Task: estimate the r²SCAN with HSE06 band edges result for the interface between TaB2 and CdSe(10-10) (remark: this method failed a lab check: a barrier's change between two contacts on one III–V crystal; this method failed a lab check: a barrier's change between two nitrides or other such compounds on Si or Ge).
Answer: n-type Schottky barrier height -0.372 eV and p-type Schottky barrier height 1.79 eV

Q: What does r²SCAN with HSE06 band edges give for the interface between Ca and ZnSe(001) (remark: this method failed a lab check: a barrier's change between two contacts on one III–V crystal; this method failed a lab check: a barrier's change between two nitrides or other such compounds on Si or Ge)?
A: The n-type Schottky barrier height is -0.234 eV and the p-type Schottky barrier height is 2.53 eV.

Task: estimate the r²SCAN+rVV10 with HSE06 band edges result for GaSe monolayer contacted by VS2 (remark: this method failed a lab check: a barrier's change between two contacts, against spectra).
Answer: n-type Schottky barrier height 2.03 eV and p-type Schottky barrier height 0.959 eV

Task: estimate the r²SCAN+rVV10 with HSE06 band edges result for I4/mcm Mo5Ge3(110) on R-3c GaF3(10-14) (remark: this method failed a lab check: a barrier's change between two metals on one substrate).
Answer: n-type Schottky barrier height 1.10 eV and p-type Schottky barrier height 6.66 eV